Simulation summary

* TaMoS4 [Pm], -1.2% biaxial strain in the (001) plane: LDA D(E) averaged from about 0.2 eV below to about 0.2 eV above EF 0.466 states/eV per atom